Crystal, Symmetry, Case, Theory, Remark, Surface formation energy [J/m2]
VCoNi2Si5, "Imm2, #44", "(100) facet, 3.8-Å-thick slab", r²SCAN, -, 1.83
CaAu3Sn3, "P2_1/m, #11", "(010) facet, 4.7-Å-thick slab", HSE06, doubtful: it includes the strain energy of another functional's geometry, 0.56